compound, space group, system, method, remark, result
(0001)-oriented rhombohedral Fe4Co surface, "R-3m, No. 166", film 8.2 angstroms in thickness, GGA-PBE, -, computed band gap 0.00 eV
tetragonal CdTeMoO6, "P-42_1m, No. 113", "two-dimensional (2D) nanosheet, 2L", PBE+D3(BJ), doubtful, hole mass (harmonic mean over directions) 2.065 m_e